Calculated properties

We ran rev-vdW-DF2//r2SCAN+rVV10 on the reaction O-H* + BCl3 + H2O → O-BCl2* + HCl + H2O (first ligand exchange) on α-cristobalite SiO2(101) with 4.9 single silanols per nm² (1.63 nm² cell) (remark: r2SCAN+rVV10 missed its lab check on barriers) and found that its activation energy from an intermediate is 0.53 eV, its TS energy relative to isolated reactants is -1.29 eV, its barrier for the reverse step from an intermediate is 0.48 eV and its overall energy barrier including desorption (largest rise from any state to a subsequent one) is 1.23 eV.